DFT results

[HSEsol] Sc2HfN3 (P-3m1), P on the N site (next to 3 Hf and 3 Sc), 1 of 12 replaced: electronic density of states near the Fermi level (within about 0.4 eV) = 0.147 states/eV per atom
[OFR2] WCrFeAl (F-43m), neutral Al antisite on the W site, 32-atom supercell, referenced to the pure elements (remark: doubtful: it includes the strain energy of another functional's geometry): formation energy = -0.61 eV
[r2SCAN+rVV10] (11-20) Sc2SiS surface (R-3m), 7.4 Å thick film: work function Φ = 4.05 eV
[GGA-PBEsol] (0001) YBiO3 surface (R-3), 19.7 Å thick film: electron affinity χ = 3.85 eV